formula; space group; case; functional; binding energy Eb (Ti_Hf¹⁺ + Zr_Hf⁰ ⇌ (Ti_Hf–Zr_Hf)¹⁺, energy cost of separating the pair) [eV]; binding energy Eb (Ti_Hf⁰ + Zr_Hf⁰ ⇌ (Ti_Hf–Zr_Hf)⁰, energy cost of separating the pair) [eV]; binding energy Eb (Ti_Hf¹⁻ + Zr_Hf⁰ ⇌ (Ti_Hf–Zr_Hf)¹⁻, energy cost of separating the pair) [eV]; binding energy Eb (Ti_Hf²⁻ + Zr_Hf⁰ ⇌ (Ti_Hf–Zr_Hf)²⁻, energy cost of separating the pair) [eV]
HfO2; Pca21; (Zr_Hf–Ti_Hf) defect complex; HSE06; 0.03; 0.01; 0.02; 0.05